DFT results

Crystal, Space group, Theory, Largest persistent d-electron local moment in the paramagnet [μ_B], Largest instantaneous d-shell magnetic moment [μ_B], Ratio of the quasiparticle effective mass to the band mass
intermetallic CoNiCuAl3, "P4mm, no. 99", PBEsol+DMFT, 0.258, 1.334, 1.405